Computed values

Within revPBE, Al4CoNi2Pt [#139] is found to have a N(E) within ~0.2 eV of EF of 0.474 states/eV per atom, a spin polarisation near the Fermi level of -20.22 % and a largest local magnetic moment (spin contribution) of 0.875 μ_B. Within rVV10, a two-dimensional (2D) nanosheet of BiSbSeTe2 (+1% biaxial strain in its plane) is found to have an electron band mass of 0.09 mₑ. Within DFT-PBE, a two-dimensional (2D) nanosheet of GaS is found to have an EA of 3.78 eV. Mg6CdZnSe8 [Cmmm] was studied in DFT (LDA), where its softest optical mode frequency at q = 0 (negative if unstable) equals -35.98 cm-1. ordered TiTa0.5Nb0.5B4 [#47] (-1.5% biaxial strain in the (100) plane) was studied in PET-OMat-S (machine-learned potential), where its ΔE vs. the undeformed cell equals 8.293 meV atom⁻¹ and its mean in-plane stress (negative in compression) equals -10.05 GPa. ordered Mg0.5Cd0.5In0.5Ga1.5O4 [#160] was studied in r2SCAN+rVV10, where its calculated Eg^dir equals 2.516 eV. Within DFT-PBE, DyMnSi3 [#65] (remark: 4f levels left out) is found to have a calculated E_CBM − E_VBM over the mesh k-points only (may exceed the true Eg, taken as 0 if below 0.1 eV) of 0.00 eV. Within DFT-HSE06, Mg5O6Zn [#10] is found to have a calculated energy gap of 5.18 eV. Within SevenNet-0 (machine-learned potential), Na2Li2OSe [R3m] (at 3 GPa) is found to have a volume of 16.0 Å³/atom. Within LAK, CrCuFeGa [#99] is found to have a N(E) within ~0.4 eV of EF of 0.509 states/eV per atom and a largest local magnetic moment (spin contribution) of 3.657 μ_B. CdB2CGe [Pmn21] was studied in DFT-PBEsol, where its volume equals 13.7 Å³/atom. Within DFT-PBE, Al6As3PSb2 [#156] (at 4 GPa) is found to have a hole eff. mass (directional harmonic avg.) of 0.278 mₑ. Within MS2, MgAl [P4/mmm] (remark: doubtful) is found to have an energy relative to the ordered R-3m structure of -17.45 meV atom⁻¹. Within DFT-PBEsol, ordered RbBr0.5Cl0.5 [#123] is found to have a volume of 31.7 Å³/atom. Within DFT-PBE, GeIn2O7Si [#8] is found to have a low-frequency dielectric constant of 11.0. Ir3ReRu4 [#156] (-2% biaxial strain in the (11-20) plane) was studied in MACE-MPA-0 (machine-learned potential), where its volume equals 13.9 Å³/atom.